- RuCl(CO)3(ads) → Ru(CO)3(ads) + Cl(ads) on Al-terminated RuAl(100): rev-vdW-DF2 dTS(Ru-Cl), breaking bond 2.89 Å, magnitude of the TS imaginary frequency with the slab atoms held fixed 86 cm^-1, net QTAIM charge on the adsorbate in the transition state -1.79 e, ZPE(TS) − ZPE(reactant state) 0.00 eV
- bond scission of adsorbed RuCl2(CO)2 that gives RuCl(CO)2* and Cl* on ruthenium (0001): rev-vdW-DF2 dTS(Ru-Cl), breaking bond 3.26 Å, magnitude of the TS imaginary frequency with the slab atoms held fixed 68 cm^-1, net QTAIM charge on the adsorbate in the transition state -1.18 e, ZPE(TS) − ZPE(reactant state) -0.01 eV